DFT results

According to HSE, PbBrF (P4/nmm) has a calculated direct band gap of 3.50 eV.
According to HSE, Nd2Ti3O9 (C2/m) (remark: 4f levels left out) has a calculated direct band gap of 3.92 eV.
At the HSE level, CsRbPtP2 (#63) shows a calculated direct band gap of 1.67 eV and a calculated E_gap with SO coupling of 1.50 eV.
According to HSE, BaTiF6 (#166) has a calculated direct band gap of 6.84 eV.
At the HSE level, Li3ClF6 (C2/m) shows a calculated direct band gap of 4.56 eV, a crystal density of 2.64 g/cc and an energy relative to competing phases of 90 meV atom⁻¹.
At the HSE level, BiCuSe2 (#166) shows a calculated direct band gap of 1.02 eV.
At the HSE level, GeOs2AsS2 (#8) shows a calculated direct band gap of 1.32 eV.
At the HSE level, NaAgMgTe2 (#26) shows a calculated direct band gap of 1.95 eV.
At the HSE level, Lu2SiCl2 (R-3m) shows a calculated direct band gap of 0.84 eV.
At the HSE level, LiAlAs2O7 (C2) shows a calculated direct band gap of 5.73 eV, a crystal density of 4.13 g/cc and an energy relative to competing phases of 4 meV atom⁻¹. As measured, LiAlAs2O7 (monoclinic) has a density of 4.146 g/cm³ (calculated from lattice parameters, X-ray).
At the HSE level, KNaLi12S7 (#174) shows a calculated direct band gap of 4.70 eV.
According to HSE, CsTaO3 (#99) has a calculated direct band gap of 4.13 eV and a crystal density of 6.60 g/cc.